Computed values

formula	symmetry	functional	computed electronic band gap [eV]
H6Si2O	P21	HSE06	6.4
K2C2	I41/acd	HSE06	4.5
Ra2LaBiO6	C2/m	HSE06	3.5
YSbSi2Se6	R3	rev-vdW-DF2	1.5
BaCl4Pt	P42/mmc	HSE06	3.1
BiKZn	P63/mmc	PBE	0.0
orthorhombic potassium thioantimonate	-	PBE	2.1
Br2F4HgSn	I-4m2	HSE06	1.8
Ba2H5Ir	I4mm	HSE06	0.8
AsLa2RbS2	P-3m1	DD-r2SCANH with spin-orbit coupling	1.9
TiMo	Pm-3m	PBE	0.0
Hg3S2Te	C2	HSE06	1.4